Calculated properties

| formula | space group | theory | formation energy from the elements [eV/atom] |
|---|---|---|---|
| PaIr₃ | Pm3̄m | r²SCAN | -0.89 |